First-principles data

PET-OMat-S (machine-learned potential) run on Pt5InSi (platinum indium silicide) (#123) finished: ΔHf = -0.54 eV per atom
PBEsol+D3 run on ordered Cd0.25Zn0.75S0.875Se0.125 (#156) (remark: doubtful: it includes the strain energy of another functional's geometry) finished: ΔHf = -0.83 eV per atom
DFT (PBE) run on Cs2VPbBr6 (cesium vanadium lead bromide) (#225) (remark: doubtful: it includes the strain energy of another functional's geometry) finished: ΔHf = -1.33 eV per atom
vdW-DF-C09 run on SnCSi14 (#111) (remark: doubtful: it includes the strain energy of another functional's geometry) finished: ΔHf = 0.11 eV per atom
DFT-LDA run on N2OBr (#166) finished: ΔHf = 1.30 eV per atom
optB86b-vdW run on ScMn6Sn6 intermetallic (#191), spins ferromagnetic (remark: doubtful: it includes the strain energy of another functional's geometry) finished: ΔHf = -0.15 eV per atom
PET-OMAD-S (machine-learned potential) run on ordered Sn0.2Ge0.8Se0.6Te0.4 (#160) finished: ΔHf = -0.21 eV per atom
PET-OMAD-S (machine-learned potential) run on Ag3Cu3NAs (#47) finished: ΔHf = 0.68 eV per atom
DFT (PBEsol) run on NiMo2 intermetallic (#225) finished: ΔHf = 0.71 eV per atom
PET-OMat-S (machine-learned potential) run on In2AgCu intermetallic (#187) finished: ΔHf = 0.07 eV per atom
r2SCAN meta-GGA run on Na6MnO4 (P63mc) (remark: doubtful: it includes the strain energy of another functional's geometry) finished: ΔHf = -1.48 eV per atom
DFT (PBE) run on Ca2SbPSe6 (Fm-3m) finished: ΔHf = -0.45 eV per atom
DFT (PBEsol) run on Hf2TiNbO8 (hafnium titanium niobium oxide) (#8) finished: ΔHf = -3.21 eV per atom
DFT (PBEsol) run on ordered Mg0.25Cd0.5Zn0.25Te (#156) finished: ΔHf = -0.48 eV per atom
r2SCAN meta-GGA run on ordered TiSi0.5Sn0.5 (#187) (remark: doubtful: it includes the strain energy of another functional's geometry) finished: ΔHf = -0.30 eV per atom
DFT (PBEsol) run on Fe2SiP (#26), spins ferromagnetic (remark: doubtful: it includes the strain energy of another functional's geometry) finished: ΔHf = -0.60 eV per atom
r2SCAN meta-GGA run on Co2Te3 (cobalt telluride) (#148) (remark: doubtful: it includes the strain energy of another functional's geometry) finished: ΔHf = -0.15 eV per atom
DFT (PBEsol) run on VMn2Tl intermetallic (#225) (remark: doubtful) finished: ΔHf = 0.35 eV per atom
TPSS run on NbW5IrPt intermetallic (#25) (remark: doubtful: it includes the strain energy of another functional's geometry) finished: ΔHf = -0.05 eV per atom
SevenNet-l3i5 (machine-learned potential) run on ordered Hf0.5Zr0.5O2 (#109) finished: ΔHf = -3.40 eV per atom
DFT (PBE) run on LiRuN (lithium ruthenium nitride) (#186) finished: ΔHf = -0.12 eV per atom
DFT (PBEsol) run on CoNi3Si4 (Pm) (remark: doubtful: it includes the strain energy of another functional's geometry) finished: ΔHf = -0.59 eV per atom
rev-vdW-DF2 run on Ge2VSbSe5 (P3m1) finished: ΔHf = -0.32 eV per atom
DFT (PBEsol) run on Ba2LiGaO4 (P4/mmm) finished: ΔHf = -2.22 eV per atom